Simulation summary

CrCu3Se4 (P-43m, No. 215) was studied in r2SCAN, where its enthalpy of formation equals -0.38 eV per atom.

Within r2SCAN, without spin-orbit coupling, at 300 K, BeMgSi2P4 (I-4, No. 82) is found to have an electron effective mass for density of states calculations of 0.41 m_0 and a DOS effective mass m_d* for holes of 1.95 m_0.

Within r2SCAN, the (0001) facet of GaCu2Ba (R-3m, No. 166) (remark: on (0001), N next to Ba, H to Ba and Cu) is found to have a ΔE‡_diss(NH3*, r²SCAN) of 0.83 eV, a r2SCAN NH3(g) dissociative chemisorption barrier of 0.11 eV and a transition-state energy E_TS for dissociative adsorption of NH3 (r²SCAN) of 0.108 eV.

Within r2SCAN, La4O4Se3 (Amm2, No. 38) is found to have an electron effective mass m* of 0.27 m_0.